DFT results

## Fe4YAs2 (space group P42/mnm), Ge dopant on an As site, 1 in 8
DFT-LDA results
remark: doubtful: it includes the strain energy of another functional's geometry
substitution energy E_sub: 0.68 eV

## fluorite-type In2Au, Ge dopant on an Au site, 1 in 8
r2SCAN meta-GGA results
cell parameter a: 6.607 Å
average nearest-neighbor distance at the 8-coordinate dopant site: 2.921 Å
relative change in mean atomic volume: 1.553 %

## AlMnSi (110) (space group I4mm), 4.2 Å film
DFT (PBEsol) results
magnetization M: 0.66 Bohr magnetons per atom

## PdNi3Ti4Hf4 (space group Pm)
vdW-DF-cx results
mean density of states in a window of roughly ±0.4 eV centred on EF: 1.009 states/eV per atom

## ZrGe2O6 (space group P-31m)
DFT (PBEsol) results
average volume per atom: 10.5 A^3/atom

## Sc10Ge3Te3 (space group P-62m), neutral vacant Sc site (next to 2 Ge, 10 Sc and 3 Te), 32-atom cell
r2SCAN+D3(BJ)-ATM results
mean density of states in a window of roughly ±0.4 eV centred on EF: 0.803 states/eV per atom

## NiScMg (space group Cmcm)
r2SCAN+rVV10 results
average volume per atom: 18.4 A^3/atom

## In2SiS3 (space group P-1), atomically thin sheet, 1 layer
r2SCAN+rVV10 results
calculated lowest direct band-gap energy E_dir: 2.624 eV

## Sn3GeSi10 (space group Cm), neutral interstitial H, 42-atom cell, from the pure elements
HSE06 hybrid DFT results
remark: doubtful: it includes the strain energy of another functional's geometry
E_form: 0.96 eV

## MoHfV2O8 (space group Cmm2)
DFT-LDA results
magnetization M: 0.18 Bohr magnetons per atom

## HfBa2Se4 (space group P21/m), Lu dopant on a Hf site, 1 in 4
r2SCAN meta-GGA results
remark: doubtful
substitution energy E_sub: 0.94 eV

## double perovskite HfLa2MgO6, N dopant on an O site (site 3 of 3), 8.33% N
PBEsol+SOC results
net spin magnetisation per cell: 0.999 Bohr magnetons
highest spin moment of any atom: 0.490 Bohr magnetons
largest orbital moment magnitude on any atom: 0.010 Bohr magnetons

## In5GaP4As2 (space group P3m1), neutral As interstitial, 36-atom cell
HSE06 hybrid DFT results
remark: doubtful
net spin magnetisation per cell: 0.000 Bohr magnetons
highest spin moment of any atom: 0.000 Bohr magnetons

## AlHg2AgSe4 (space group I-42m)
PET-OMat-S (machine-learned potential) results
formation energy: -0.41 eV/atom

## Mn2YGeSi (100) (space group I4mm), 5.8 Å film
DFT (PBEsol) results
mean density of states in a window of roughly ±0.2 eV centred on EF: 0.828 states/eV per atom
spin polarization near the Fermi level: -25.94 %
highest spin moment of any atom: 2.709 Bohr magnetons

## V16SiC4 (space group C2/m), neutral vacant vanadium site (site 3 of 6), 42-atom cell, from the pure elements
DFT (PBEsol) results
E_form: 2.11 eV

## Mg3Ag3Zn2 (space group Immm), (100) surface, 8.3 Å film
vdW-DF-C09 results
work function φ: 3.31 eV

## Ga4Se3S (space group P-6m2), neutral vacant Se site (site 3 of 3), 48-atom cell, from the pure elements
HSE06+D3(BJ) results
remark: doubtful: it includes the strain energy of another functional's geometry
E_form: 3.31 eV

## Ga2ZnAuSc4 (space group R-3m), Cd dopant on a Zn site, 1 in 4
rev-vdW-DF2 results
mean density of states in a window of roughly ±0.4 eV centred on EF: 0.751 states/eV per atom

## Ni4CeB (space group P6/mmm), neutral vacant Ni site (6-fold site), 36-atom cell
r2SCAN+rVV10 results
mean density of states in a window of roughly ±0.4 eV centred on EF: 1.238 states/eV per atom

## Ga8P3As5 (space group Cm), neutral As vacancy (site 2 of 5), 32-atom cell, from the pure elements
DFT (PBEsol) results
E_form: 2.89 eV

## InAu2 (100) (space group Cmc21), 8.8 Å film
r2SCAN-L results
calculated E_gap: 0.00 eV

## In2Ag9Sr3 (space group C2/m), Ca dopant on a Sr site (18-fold site), 1 in 6
DFT (PBEsol) results
mean density of states in a window of roughly ±0.4 eV centred on EF: 0.420 states/eV per atom

## Ti2CrTe4 (space group C2/m)
TASK results
mean density of states in a window of roughly ±0.2 eV centred on EF: 0.330 states/eV per atom
spin polarization near the Fermi level: 99.01 %
highest spin moment of any atom: 3.812 Bohr magnetons